Task: estimate the the study of doping limits (r²SCAN, against HSE06's band edges) result for Sn₃RbAs₃ (Pnma, orthorhombic).
Answer: n-type dopability limit below the conduction-band minimum (CBM) -0.13 eV and p-type doping limit above the VBM -0.28 eV